Q: What does DFT-HSE06 give for the Hf-O pair (Hf_Al–O_i) in sapphire (Al2O3) (charge 0, spin 1/2, about C1 symmetry, nucleus: Hf with 7 O at 2.00 to 2.21 Å, part of the defect, 3.8 Å from the atom with the most spin) (remark: this charge is never the stable one; the isotropic part lacks core polarization)?
A: The isotropic component of the ¹⁷⁷Hf hyperfine tensor is 22.8 MHz and the ¹⁷⁷Hf anisotropic hyperfine parameter b (A∥ = a + 2b) is 4.00 MHz.

Q: What does harmonic transition-state theory on r2SCAN+rVV10//rev-vdW-DF2 give for the reaction Mo(CH2CHCH2)Cp(CO)2* → Mo(CH2CHCH2)Cp(CO)* + CO* on Mo(110) precovered with 9.1 CO per nm² (surface cell area 1.75 nm²) (remark: the same calculation in rev-vdW-DF2 missed its lab check on clean surfaces' barriers; may be too fast, as any rise to the separated fragments isn't counted)?
A: The decadic logarithm of the forward rate coefficient in s⁻¹ at 200 °C is -1.6, the decadic logarithm of the forward rate coefficient in s⁻¹ at 300 °C is 1.1 and the decadic logarithm of the forward rate coefficient in s⁻¹ at 400 °C is 3.0.

Q: What does r2SCAN with semicore states give for an In atom (bonded to 6 O at 2.13 to 2.37 Å) in a-In-Ga-O (cation ratio In:Ga = 2:1) (melt-quench model no. 5, without defects) (remark: such values missed their lab check, which had only other elements; a learned potential made the glass)?
A: The indium-115 quadrupolar coupling C_Q is 237 MHz.

Task: estimate the RPBE on rescaled r2SCAN geometries result for an unsupported Ø 0.57 nm nanowire with [010] axial orientation, made of PdSi (Pnma) (6 atoms per unit cell, composition Pd3Si3) (remark: this method missed its lab check on elements' work functions; counted from a Fermi level inside its gap).
Answer: electron work function 4.56 eV